According to LAK on r²SCAN geometries, a Ga atom (bonded to 4 O; 2.91 Å from the defect) at an O vacancy (charge 0; the missing O was bonded to 2 In and 1 Ga; nearest metals In at 1.7 Å, In at 1.8 Å, Ga at 2.2 Å, Ga at 2.9 Å and In at 3.4 Å) in low-density amorphous InGaZnO<sub>4</sub> (5.24 g/cm³) (remark: such values missed their lab check; a learned potential made the glass; the sign means little, as η is near 1) has a ⁷¹Ga QCC (C_Q) of 10.9 MHz.